* GaSb (F-43m) with Ge on 1.56% of the Ga sites (2.7×10²⁰ cm⁻³), periodic array of neutral dopants, at the undoped r2SCAN+rVV10 lattice: r²SCAN (remark: not checked against measurements) change from spin-orbit coupling in the Fermi level's depth in the band (undoped host with as many electrons in rigid bands) -0.004 eV
* reaction Cu(vtms)* → Cu* + vtms* on Cu(111), vtms: vinyltrimethylsilane, SiC5H12: harmonic transition-state theory on rev-vdW-DF2 (remark: this method missed its lab check on barriers; DFT didn't follow the whole path) log10 of the forward rate constant in s⁻¹ (200 °C) 4.4, log10 of the forward rate constant in s⁻¹ (300 °C) 5.9, log10 of the forward rate constant in s⁻¹ (400 °C) 7.0, log10 of the backward rate constant in s⁻¹ (300 °C, per site at unit coverages) 12.4
* Mg_3 cluster on α-cristobalite SiO2(101) with 4.9 single silanols per nm², lowest total energy among the structures sampled, no cluster-surface reaction: GGA-PBEsol (remark: the same calculation in r2SCAN+rVV10 missed its lab check; may include a change of the surface itself) binding energy per atom against isolated adatoms (positive if bound) 0.20 eV, energy to detach one atom as an isolated adatom 0.46 eV, energy per atom relative to the bulk metal 1.33 eV, binding energy per atom against free atoms (positive if bound) 0.39 eV
* reaction of F⁻ with SiF3-CH2F in water that breaks the Si-C bond (cluster model of an as-made or post-plasma low-k film), associative pathway, 3 additional explicit waters, etchant concentration 1 mol/L: B3LYP-D4/C-PCM (remark: this method missed its lab check) Gibbs energy rise at 25 °C (between the two points that set ωB97M-V's barrier) 132.0 kJ/mol